Simulation summary

We ran r²SCAN on vacancy-mediated bismuth diffusion in WSi2 [No. 139] (on Si's site, paired with a vacancy of Si) and found that its bismuth Bader net charge in the minimum-energy state is -0.05 e, its magnetic moment of Bi in the lowest-energy state is 0 μ_B, its relaxation volume in the lowest-energy state is 10.2 Å3, its closest Bi-W contact in the lowest-energy structure is 2.68 angstrom and its closest Bi-Si contact in the lowest-energy structure is 2.83 angstrom.